C10H8Cl2F2N2Pt in #2 by r²SCAN+D3(BJ) -> theoretical band gap 2.61 eV
AgNi3 in #25 by DFT-PBEsol -> bulk modulus 183 GPa
PbRhHfLi in #216 by DFT-PBEsol -> volume 16.8 Å³/atom
Cs3RbIr2Cl2Br10 in Pmm2, at 8 GPa by hybrid DFT (HSE06) (remark: doubtful: the run may have ended in a false, metastable or unconverged electronic or spin state) -> largest spin moment on one atom 0.000 μB
ZnCuS2O8 in #12 by DFT-PBEsol -> density of states within about 0.4 eV of the Fermi level 0.189 states/eV per atom, spin polarisation near the Fermi level -71.08 %, largest spin moment on one atom 0.643 μB
ordered In0.5Ga0.5P0.5Sb0.5 in #17 by DFT (r2SCAN) -> volume 27.2 Å³/atom
Sn3Mg in #123 by DFT (LDA) -> volume 24.3 Å³/atom
MoWRuO8 in #8, +0.75% isotropic strain within the (100) plane by DFT (r2SCAN) -> density of states within about 0.4 eV of the Fermi level 0.212 states/eV per atom